Simulation summary

clean NiAl(110) surface, surface Ni atom (bonded to 6 Al and 4 Ni, and to N of the adsorbate; 0.1 Å below the adsorbate-free surface's top heavy atom) beside intact adsorbed NH, θ = 1.08 nm⁻²
functional: r²SCAN on r²SCAN+rVV10 geometries
ground-state Bader charge of Ni: -1.15 e
Bader charge on Ni in the core-hole state, including the charge of the hole: -0.52 e

NiSi(010) (clean surface, Pnma indexing, b = shortest axis), surface Ni atom (bonded to 4 Si, and to C and Al of the adsorbate; 0.4 Å above the adsorbate-free surface's top heavy atom) beside intact adsorbed AlEt3, θ = 0.89 nm⁻²
functional: r²SCAN on r²SCAN+rVV10 geometries
remark: the thin slab distorts; the surface is metastable, as it has a lower form; at best metastable, as a reacted form is lower
ground-state Bader charge of Ni: -0.47 e
Bader charge on Ni in the core-hole state, including the charge of the hole: -0.09 e